First-principles data

Within LAK on r2SCAN geometries, a Zn atom (bonded to 4 O; 3.97 Å from the defect) at interstitial H (charge -1; as a hydroxyl; nearest metals Zn at 2.5 Å, Ga at 2.8 Å, In at 2.9 Å, Zn at 3.0 Å and Ga at 3.1 Å) in amorphous InGaZnO4 (cooled at 270 K/ps) (remark: such values missed their lab check; a learned potential made the glass; metals trap two of the electrons, and in HSE06 such forms are almost never as stable as charge +1; includes a lasting rearrangement of the glass) is found to have a ⁶⁷Zn quadrupolar coupling constant C_Q of 20.8 MHz.